Calculated properties

RPBE on rescaled r²SCAN geometries gives Cl trapped at a vacancy of N in MoN (Pnma) (remark: not checked against measurements; the small cell strains the interstitial, raising its energy) a log10 of the vacancy concentration per host atom required to trap 50% of the Cl at 100 °C of -48.9, a log10 of the vacancy concentration per host atom required to trap 50% of the Cl at 400 °C of -27.1 and a log10 of the vacancy concentration per host atom required to trap 50% of the Cl at 800 °C of -16.9.
r²SCAN+rVV10 on rescaled r²SCAN geometries predicts that the Cl–vacancy complex in cubic Nb (Im3̄m) (remark: not checked against measurements) has a log10 of the vacancy concentration per host atom required to trap 50% of the Cl at 100 °C of -37.6, a log10 of the vacancy concentration per host atom required to trap 50% of the Cl at 400 °C of -21.3 and a log10 of the vacancy concentration per host atom required to trap 50% of the Cl at 800 °C of -13.8.
r²SCAN+rVV10 on rescaled r²SCAN geometries predicts that Cl bound to the Si vacancy in orthorhombic RhSi (Pnma) (remark: not checked against measurements) has a log10 of the vacancy concentration per host atom required to trap 50% of the Cl at 100 °C of -71.3, a log10 of the vacancy concentration per host atom required to trap 50% of the Cl at 400 °C of -39.6 and a log10 of the vacancy concentration per host atom required to trap 50% of the Cl at 800 °C of -24.9.